Simulation summary

Sr6Rh2Au (space group No. 162) / r2SCAN / NN Sr–Rh separation: 2.94 Å / NN Sr–Au separation: 3.19 Å